DFT results

antipolar orthorhombic (Pbca) HfO2 with In on 6.25% of the cation sites and compensating vacancies on 1.56% of the O sites, clamped to the polar phase's (001) plane at +2% biaxial strain, in its own lowest orientation, one quasi-random Hf30In2O63 cell; r2SCAN+rVV10 (remark: not checked against measurements); energy relative to the polar orthorhombic Pca2_1 film -23.7 meV per formula unit
melt-quenched amorphous InGaZnO4 (quench rate 270 K/ps), O atom (neighbours Zn at 1.96 Å (which has 4 O), In at 2.03 Å (5 O), In at 2.13 Å (6 O)), pristine structure from quench run 6, 1 eV line broadening, absolute energy scale set by the measured peak of ZnO; r2SCAN with half a core hole (remark: not checked against measurements; a learned potential made the glass); O K-edge absorption cross section at the 1st of 3 peaks 0.85 Mb; O K-edge absorption cross section at the 2nd of 3 peaks 1.18 Mb; O K-edge XAS peak height (absolute cross section, 3rd of 3 peaks) 0.34 Mb
B-niobia, sodium interstitial defect; DD-RSH-CAM (remark: a lower state may be missing; this method missed its lab check); Ec − ε(+1/0) 0.40 eV
Ga2O3 in the amorphous state, O atom (bonded to 3 Ga; 2.79 Å from the defect) at an O vacancy holding one H (charge +1; as H on metal; the missing O was bonded to 3 Ga; nearest metals Ga at 1.9 Å, Ga at 1.9 Å, Ga at 2.2 Å, Ga at 3.2 Å and Ga at 3.4 Å); r²SCAN (remark: such values missed their lab check; a learned potential made the glass); ¹⁷O QCC (C_Q) 5.99 MHz; EFG asymmetry parameter η 0.37
polar orthorhombic (Pca21) ZrO2 with Sc on 9.38% of the cation sites and V on 9.38% of the cation sites, stress-free, one quasi-random Zr26Sc3V3O64 cell, uniform polarization reversal through the tetragonal structure; r2SCAN+rVV10 (remark: not checked against measurements); ferroelectric switching barrier 20.1 meV per formula unit; energy difference between the reversed and initial states at fixed dopant positions 0.6 meV per formula unit; Ps = ΔP/2 along the c axis 42.8 μC/cm²
the reaction AlH3(N(CH3)3)* → AlH3* + N(CH3)3* on Mo(110) precovered with 8.0 Cl per nm², 1.12 nm² cell; rev-vdW-DF2 (remark: this method missed its lab check on clean surfaces' barriers; the layer rearranges into a higher form than its reference, and a lower one may exist; it may split as it lands; the barrier may be too high, as the path starts above the reactants' lowest state; only an estimate, as no saddle converged); transition-state energy relative to the adsorbed reactant 2.11 eV
amorphous mixed oxide of indium, gallium and zinc in the atomic proportions 3:1:1, H atom (neighbours Zn at 1.67 Å (which has 3 O), Zn at 2.00 Å (4 O); nearest O at 2.68 and 2.69 Å) at an O vacancy holding one H (charge 0; as H on metal; the missing O was bonded to 1 In and 3 Zn; nearest metals Zn at 2.0 Å, Zn at 2.0 Å, In at 2.2 Å, Zn at 2.8 Å and In at 3.0 Å); HSE06 on r2SCAN geometries (remark: a learned potential made the glass; it may ionize in a larger cell; this form is never the stable one in HSE06); integrated s spin density within the atom's PAW sphere 0.021 electrons
Ge substituting for one Ti atom at a depth of 0.4 Å in Si/Ti-terminated TiSi(210), cell axes ordered b < c < a; r2SCAN+rVV10 on rescaled rev-vdW-DF2 geometries (remark: the same calculation in rev-vdW-DF2 missed its lab check on pure metals); substitution energy of Ge for Ti relative to bulk Ge and bulk Ti 2.33 eV; segregation energy E_seg with respect to the same type of site at a depth of 5.1 Å (negative if this site is favoured) -2.22 eV